First-principles data

Sc2MoAl2Ga in C2/m, #12, [010]–[100] shear strain: +3.6%
functional: AM05
density of states within about 0.2 eV of the Fermi energy: 0.777 states/eV per atom